We ran PBE on VMnNa₂F₆ (P2₁/c) and found that its formation energy per atom is -2.54 eV per atom.